LDA on r²SCAN+rVV10 geometries predicts that a ferroelectric o-phase (Pca21) HfO2 (001) layer between two grounded Mo (110) contacts (8 cation planes thick, bcc Mo strained to fit the film, abrupt single-domain model, polarization counted from cubic fluorite, with 1/2 O added for each outermost cation at its top interface, polarized toward the top interface) (remark: not checked against measurements) has an out-of-plane electric field in the film (negative if it opposes the polarization) of -0.7 MV/cm. PBEsol on r²SCAN geometries gives one impact of a neutral 25 eV H atom on structurally rearranged model of a-Si3N4 with F and NH species (θi = 0°, b = 1.77 Å from H at +0.7 Å and 1.30 Å from N at 0 Å relative to the top, T_slab = 0 K, at max force on the projectile) (remark: not checked against measurements; one trajectory, not a mean; a learned potential made the glass) a potential energy (relative to the slab at rest and the projectile far away) of 15.38 eV. DD-PBE0 on HSE06 geometries gives the Ni-Sn pair (Ni_i–Sn_Si) in diamond cubic Si (Fd-3m) (charge +1, spin 1/2, about Cs symmetry, nucleus: Si with 1 Ni at 2.26 Å and 4 Si at 2.34 to 2.47 Å, 2.26 Å from the atom with the most spin) (remark: sensitive to the k-mesh; the isotropic part lacks core polarization) an isotropic ²⁹Si hyperfine coupling a of -4.49 MHz and an axial ²⁹Si hyperfine coupling b (A∥ = a + 2b) of -7.88 MHz. r²SCAN on HSE06 geometries gives Sc on Hf's site next to Zr on Hf's site in HfO2 (Pca21) (charge 0, spin 1/2, about C1 symmetry, nucleus: O with 1 Zr at 2.02 Å, 1 Hf at 2.10 Å and 1 Sc at 2.16 Å, 2.69 Å from the atom with the most spin) (remark: the electron may be partly the host's own; in a test radical the isotropic part was over 25% off the all-electron value) an isotropic ¹⁷O hyperfine coupling a of -8.16 MHz and an axial ¹⁷O hyperfine coupling b (A∥ = a + 2b) of -9.34 MHz. r²SCAN on r²SCAN+rVV10 geometries gives one Kr atom in Nb2O5 (amorphous) (at one cell's bottleneck, in a ring of 5 Nb and 5 O atoms, centred 1.97 Å from the nearest atom of the undisturbed glass, closest contact Kr to O 2.53 Å) (remark: not checked against measurements; a learned potential made the glass; bonds of the glass change; one of the path's saddles is unconfirmed, so the barrier may be too low) a barrier to permeation (highest point of the easiest path through the glass, relative to the free gas) of 4.16 eV and a barrier to diffusion (highest point of the easiest path through the glass, relative to the lowest site) of 3.48 eV. r²SCAN on HSE06 geometries gives a Cd-on-Ga substitution in beta-Ga2O3 (C2/m) (charge 0, spin 1/2, on the Ga site with 6 O at a mean 2.00 Å, about C1 symmetry, nucleus: O with 3 Ga at 1.85 to 2.05 Å and 1 Cd at 2.21 Å, 3.07 Å from the atom with the most spin) a quadrupole coupling eQVzz/h of ¹⁷O of -2.66 MHz and a net spin on the atom (in its Voronoi cell) of 0.049 electrons. ωB97M-V/C-PCM//B3LYP-D4 predicts that the aqueous oxidation of the Si-C bond of Si(OH)F2-CH3 (a cluster model of a low-k organosilicate) by HO2⁻ (3 additional explicit water molecules, 1 M etchant, stepwise oxidation) (remark: this method missed its lab check; probably too high, as this functional overestimates saddles with a long O-O bond) has a Gibbs energy of the second transition state relative to the separated reactants (C-O forms, Si-C breaks and O-O breaks, 25 °C) of 90.4 kJ/mol. LAK on r²SCAN geometries gives an O atom (bonded to 2 In and 1 Ga; 2.68 Å from the defect) at an O vacancy holding one H (charge -1; as H on metal; the missing O was bonded to 1 In and 2 Ga; nearest metals Ga at 1.7 Å, In at 2.0 Å, Ga at 3.0 Å, Ga at 3.5 Å and Ga at 3.5 Å) in indium gallium oxide (amorphous, 1 In per 1 Ga) (remark: such values missed their lab check; a learned potential made the glass; it may ionize in a larger cell; metals trap two of the electrons, and in HSE06 such forms are almost never as stable as charge +1; includes a lasting rearrangement of the glass) a quadrupole coupling C_Q of ¹⁷O of 4.38 MHz. PBEsol predicts that the band of the Hf-Cl stretch of Cl bonded to Hf (mixed with the motion of the slab's own bonds; one mode per cell) at the reacting site before the step O-HfCl3* + H2O → O-HfCl2(OH)* + HCl (earlier: HfCl4 binds at O-H and loses Cl as HCl) on amorphous InGaZnO4 surface model (OH coverage = 6.9 nm⁻²) (lateral cell size 1.2 nm²) (remark: one small patch, and a learned potential made the glass; other bonds also changed, which the equation doesn't show) has a mean length of the stretching bonds of 2.317 Å. r²SCAN on HSE06 geometries gives the Si-C pair (Si_Al–C_Al) in α-Al2O3 (R-3c) (charge +1, spin 1/2, about C3 symmetry, nucleus: Al with 6 O at 1.88 to 1.96 Å, 2.76 Å from the atom with the most spin) a quadrupole coupling eQVzz/h of ²⁷Al of 1.71 MHz and a net spin on the atom (in its Voronoi cell) of 0.009 electrons. HSE06 on r²SCAN geometries predicts that a Zn atom (bonded to 4 O; 1.67 Å from the defect) at an O vacancy (charge 0; the missing O was bonded to 1 In and 3 Zn; nearest metals Zn at 1.7 Å, Zn at 1.9 Å, Zn at 2.0 Å, In at 2.6 Å and Zn at 3.1 Å) in amorphous In-Zn oxide (In:Zn = 1:5) (remark: such values missed their lab check; a learned potential made the glass; it may ionize in a larger cell) has a quadrupole coupling C_Q of ⁶⁷Zn of 20.6 MHz. r²SCAN gives an O vacancy in the interfacial region of orthorhombic HfO2(100) on amorphous SiO2 (5.7 Å deep in the a-SiO2 layer measured from interface 1, bonded to 2 Si) (remark: one site in one model; includes a wider rearrangement of the stack; the same calculation in HSE06 missed its lab check) a transition level above valence band of orthorhombic HfO2 (+2/0) of 1.68 eV.